trigonal Cu2GaO4Sc [P-3m1], conduction electrons by r2SCAN + spin-orbit coupling -> Seebeck coefficient at 300 K (doping 1e+18 per cm³) -405 μV/K, Seebeck coefficient at 300 K (doping 1e+19 per cm³) -215 μV/K, Seebeck coefficient at 300 K (doping 1e+20 per cm³) -71 μV/K
orthorhombic BaGe6N8 [Imm2], conduction electrons by r2SCAN + spin-orbit coupling -> Seebeck coefficient at 300 K (doping 1e+18 per cm³) -563 μV/K, Seebeck coefficient at 300 K (doping 1e+19 per cm³) -367 μV/K, Seebeck coefficient at 300 K (doping 1e+20 per cm³) -187 μV/K, Seebeck coefficient at 300 K (doping 1e+21 per cm³) -53 μV/K
tetragonal ordered BeGe0.5Si0.5As2 [I-4], conduction electrons by HSE06 + spin-orbit coupling -> Seebeck coefficient at 300 K (doping 1e+18 per cm³) -347 μV/K, Seebeck coefficient at 300 K (doping 1e+19 per cm³) -165 μV/K, Seebeck coefficient at 300 K (doping 1e+20 per cm³) -51 μV/K
titanite-type CaGe2O5 [C2/c], valence-band holes by HSE06 + spin-orbit coupling -> Seebeck coefficient at 300 K (doping 1e+18 per cm³) 715 μV/K, Seebeck coefficient at 300 K (doping 1e+19 per cm³) 516 μV/K, Seebeck coefficient at 300 K (doping 1e+20 per cm³) 320 μV/K, Seebeck coefficient at 300 K (doping 1e+21 per cm³) 136 μV/K
I-copper tungsten sulfide, conduction electrons by HSE06 + spin-orbit coupling -> Seebeck coefficient at 300 K (doping 1e+18 per cm³) -578 μV/K, Seebeck coefficient at 300 K (doping 1e+19 per cm³) -381 μV/K, Seebeck coefficient at 300 K (doping 1e+20 per cm³) -191 μV/K, Seebeck coefficient at 300 K (doping 1e+21 per cm³) -83 μV/K
orthorhombic BGaO4Pb [Pnma], conduction electrons by HSE06 + spin-orbit coupling -> Seebeck coefficient at 300 K (doping 1e+18 per cm³) -624 μV/K, Seebeck coefficient at 300 K (doping 1e+19 per cm³) -426 μV/K, Seebeck coefficient at 300 K (doping 1e+20 per cm³) -233 μV/K, Seebeck coefficient at 300 K (doping 1e+21 per cm³) -68 μV/K
2H-gallium phosphide, conduction electrons by HSE06 + spin-orbit coupling -> Seebeck coefficient at 300 K (doping 1e+18 per cm³) -605 μV/K, Seebeck coefficient at 300 K (doping 1e+19 per cm³) -409 μV/K, Seebeck coefficient at 300 K (doping 1e+20 per cm³) -225 μV/K, Seebeck coefficient at 300 K (doping 1e+21 per cm³) -72 μV/K
Rb2PdI2Br4 [I4/mmm], electrons by r2SCAN + spin-orbit coupling (remark: The undoped crystal's own electrons and holes change the coefficient by 10 μV/K or more up to 10¹⁹ per cm³ at 600 K and up to 10¹⁹ at 900 K, and the second set's often at heavier doping and lower temperature too. Those values hang on the gap, and on giving electrons and holes the same relaxation time. r2SCAN usually makes a gap too narrow. HSE06 gives these bands a gap of 0.85 eV) -> Seebeck coefficient at 300 K (doping 1e+18 per cm³) -392 μV/K, Seebeck coefficient at 300 K (doping 1e+19 per cm³) -206 μV/K, Seebeck coefficient at 300 K (doping 1e+20 per cm³) -81 μV/K, Seebeck coefficient at 300 K (doping 1e+21 per cm³) -22 μV/K
monoclinic AsCdPSn [Cc], conduction electrons by r2SCAN + spin-orbit coupling (remark: The undoped crystal's own electrons and holes change the coefficient by 10 μV/K or more up to 10¹⁸ per cm³ at 900 K, and the second set's often at heavier doping and lower temperature too. Those values hang on the gap, and on giving electrons and holes the same relaxation time. r2SCAN usually makes a gap too narrow. HSE06 gives these bands a gap of 0.74 eV) -> Seebeck coefficient at 300 K (doping 1e+18 per cm³) -123 μV/K, Seebeck coefficient at 300 K (doping 1e+19 per cm³) -41 μV/K
fibrous red phosphorus (P), valence-band holes by HSE06 + spin-orbit coupling -> Seebeck coefficient at 300 K (doping 1e+18 per cm³) 549 μV/K, Seebeck coefficient at 300 K (doping 1e+19 per cm³) 354 μV/K, Seebeck coefficient at 300 K (doping 1e+20 per cm³) 181 μV/K, Seebeck coefficient at 300 K (doping 1e+21 per cm³) 53 μV/K
hexagonal K3As (potassium arsenide) [P63/mmc], valence-band holes by r2SCAN + spin-orbit coupling (remark: The undoped crystal's own electrons and holes change the coefficient by 10 μV/K or more up to 10¹⁹ per cm³ at 600 K and up to 10²⁰ at 900 K, and the second set's often at heavier doping and lower temperature too. Those values, of which some even have their sign reversed, hang on the gap, and on giving electrons and holes the same relaxation time. r2SCAN usually makes a gap too narrow. HSE06 gives these bands a gap of 0.71 eV; The holes are so heavy that they may hop rather than move in bands, which the calculation assumes) -> Seebeck coefficient at 300 K (doping 1e+18 per cm³) 812 μV/K, Seebeck coefficient at 300 K (doping 1e+19 per cm³) 614 μV/K, Seebeck coefficient at 300 K (doping 1e+20 per cm³) 416 μV/K, Seebeck coefficient at 300 K (doping 1e+21 per cm³) 219 μV/K
monoclinic BSe3Tl [Cc], conduction electrons by r2SCAN + spin-orbit coupling (remark: The undoped crystal's own electrons and holes change the coefficient by 10 μV/K or more up to 10¹⁸ per cm³ at 900 K, and the second set's often at heavier doping and lower temperature too. Those values hang on the gap, and on giving electrons and holes the same relaxation time. r2SCAN usually makes a gap too narrow. HSE06 gives these bands a gap of 1.56 eV) -> Seebeck coefficient at 300 K (doping 1e+18 per cm³) -432 μV/K, Seebeck coefficient at 300 K (doping 1e+19 per cm³) -243 μV/K, Seebeck coefficient at 300 K (doping 1e+20 per cm³) -93 μV/K, Seebeck coefficient at 300 K (doping 1e+21 per cm³) -35 μV/K
Ba2ScInS5 [Cmc21], holes by r2SCAN + spin-orbit coupling -> Seebeck coefficient at 300 K (doping 1e+18 per cm³) 577 μV/K, Seebeck coefficient at 300 K (doping 1e+19 per cm³) 381 μV/K, Seebeck coefficient at 300 K (doping 1e+20 per cm³) 201 μV/K, Seebeck coefficient at 300 K (doping 1e+21 per cm³) 74 μV/K
WC-type NbN [P-6m2], electrons by HSE06 + spin-orbit coupling -> Seebeck coefficient at 300 K (doping 1e+18 per cm³) 6 μV/K, Seebeck coefficient at 300 K (doping 1e+19 per cm³) 5 μV/K, Seebeck coefficient at 300 K (doping 1e+20 per cm³) -7 μV/K, Seebeck coefficient at 300 K (doping 1e+21 per cm³) -23 μV/K
rhombohedral BaCa6O17V4 [R-3m], valence-band holes by HSE06 + spin-orbit coupling (remark: The holes are so heavy that they may hop rather than move in bands, which the calculation assumes) -> Seebeck coefficient at 300 K (doping 1e+18 per cm³) 767 μV/K, Seebeck coefficient at 300 K (doping 1e+19 per cm³) 569 μV/K, Seebeck coefficient at 300 K (doping 1e+20 per cm³) 370 μV/K, Seebeck coefficient at 300 K (doping 1e+21 per cm³) 164 μV/K
cinnabar-type mercuric oxide, conduction electrons by HSE06 + spin-orbit coupling -> Seebeck coefficient at 300 K (doping 1e+18 per cm³) -554 μV/K, Seebeck coefficient at 300 K (doping 1e+19 per cm³) -355 μV/K, Seebeck coefficient at 300 K (doping 1e+20 per cm³) -160 μV/K, Seebeck coefficient at 300 K (doping 1e+21 per cm³) -28 μV/K
Sr4ZnRe2O12 [R-3m], electrons by HSE06 + spin-orbit coupling -> Seebeck coefficient at 300 K (doping 1e+18 per cm³) -728 μV/K, Seebeck coefficient at 300 K (doping 1e+19 per cm³) -530 μV/K, Seebeck coefficient at 300 K (doping 1e+20 per cm³) -332 μV/K, Seebeck coefficient at 300 K (doping 1e+21 per cm³) -140 μV/K
orthorhombic Nb8O14Sr [Pbam], valence-band holes by r2SCAN + spin-orbit coupling (remark: The undoped crystal's own electrons and holes change the coefficient by 10 μV/K or more up to 10¹⁸ per cm³ at 300 K, up to 10²⁰ at 600 K and up to 10²¹ at 900 K, and the second set's often at heavier doping and lower temperature too. Those values, of which some even have their sign reversed, hang on the gap, and on giving electrons and holes the same relaxation time. r2SCAN usually makes a gap too narrow. HSE06 gives these bands a gap of 0.92 eV) -> Seebeck coefficient at 300 K (doping 1e+18 per cm³) 676 μV/K, Seebeck coefficient at 300 K (doping 1e+19 per cm³) 536 μV/K, Seebeck coefficient at 300 K (doping 1e+20 per cm³) 338 μV/K, Seebeck coefficient at 300 K (doping 1e+21 per cm³) 142 μV/K
tetragonal Ca2O4Ti [I4/mmm], conduction electrons by HSE06 + spin-orbit coupling -> Seebeck coefficient at 300 K (doping 1e+18 per cm³) -540 μV/K, Seebeck coefficient at 300 K (doping 1e+19 per cm³) -342 μV/K, Seebeck coefficient at 300 K (doping 1e+20 per cm³) -147 μV/K, Seebeck coefficient at 300 K (doping 1e+21 per cm³) -21 μV/K
chalcopyrite AgAlS2 [I-42d], holes by r2SCAN + spin-orbit coupling -> Seebeck coefficient at 300 K (doping 1e+18 per cm³) 749 μV/K, Seebeck coefficient at 300 K (doping 1e+19 per cm³) 551 μV/K, Seebeck coefficient at 300 K (doping 1e+20 per cm³) 354 μV/K, Seebeck coefficient at 300 K (doping 1e+21 per cm³) 166 μV/K
monoclinic ordered CuTe0.5Se1.5 [Cc], conduction electrons by r2SCAN + spin-orbit coupling (remark: The undoped crystal's own electrons and holes change the coefficient by 10 μV/K or more up to 10¹⁹ per cm³ at 600 K and up to 10²⁰ at 900 K, and the second set's often at heavier doping and lower temperature too. Those values hang on the gap, and on giving electrons and holes the same relaxation time. r2SCAN usually makes a gap too narrow. HSE06 gives these bands a gap of 0.97 eV) -> Seebeck coefficient at 300 K (doping 1e+18 per cm³) -432 μV/K, Seebeck coefficient at 300 K (doping 1e+19 per cm³) -243 μV/K, Seebeck coefficient at 300 K (doping 1e+20 per cm³) -113 μV/K, Seebeck coefficient at 300 K (doping 1e+21 per cm³) -52 μV/K
tetragonal ordered Mg0.5Zn0.5SiP2 [I-4], valence-band holes by HSE06 + spin-orbit coupling -> Seebeck coefficient at 300 K (doping 1e+18 per cm³) 468 μV/K, Seebeck coefficient at 300 K (doping 1e+19 per cm³) 289 μV/K, Seebeck coefficient at 300 K (doping 1e+20 per cm³) 162 μV/K, Seebeck coefficient at 300 K (doping 1e+21 per cm³) 70 μV/K
Ba2Si3O8 [P21/c], electrons by HSE06 + spin-orbit coupling -> Seebeck coefficient at 300 K (doping 1e+18 per cm³) -396 μV/K, Seebeck coefficient at 300 K (doping 1e+19 per cm³) -205 μV/K, Seebeck coefficient at 300 K (doping 1e+20 per cm³) -68 μV/K
trigonal Be2MgN2 [P-3m1], valence-band holes by r2SCAN + spin-orbit coupling -> Seebeck coefficient at 300 K (doping 1e+18 per cm³) 606 μV/K, Seebeck coefficient at 300 K (doping 1e+19 per cm³) 408 μV/K, Seebeck coefficient at 300 K (doping 1e+20 per cm³) 217 μV/K, Seebeck coefficient at 300 K (doping 1e+21 per cm³) 67 μV/K